DFT results

B3LYP run on cubic ordered In₀.₁₂₅Ga₀.₈₇₅Sb in F4̄3m finished: theoretical band gap = 0.75 eV